molybdenum in Im-3m, no. 229, S_Mo at the 1/2⟨111⟩ edge dislocation, dislocation with b = 1/2⟨111⟩ lying along ⟨112⟩ in the (110) slip plane, defect–image distance 7.7 Å along the line by PBEsol => distance from S to its nearest atom (in the bulk) 2.55 Å, Löwdin charge of S (in the bulk) -0.05 e
elemental ruthenium in P6_3/mmc, no. 194, S_Ru at the prismatic ⟨a⟩ edge dislocation, slip vector 1/3⟨11-20⟩, slip plane (1-100), dislocation line parallel to [0001], linear defect density 1 per 8.5 Å by PBEsol => distance from S to its nearest atom (at the core) 2.2 Å, Löwdin charge of S (at the core) 0.15 e, distance of its best site from the core's centre 2.5 Å, excess Voronoi volume of its best site in the clean core 11.1 %
gallium monoarsenide in F-43m, no. 216, S_As at the Ga core of the 30° Shockley partial dislocation, Burgers vector 1/6⟨112⟩, line along ⟨110⟩, glide plane (111), core structure: glide set, with its core atoms paired along the line, one defect per 16.0 Å of line by r2SCAN => distance from S to its nearest atom (at the core, charge +1) 2.42 Å, Löwdin charge of S (at the core, charge +1) -0.09 e, distance of its best site from the core's centre (charge +1) 3.1 Å, excess Voronoi volume of its best site in the clean core (charge +1) -0.4 %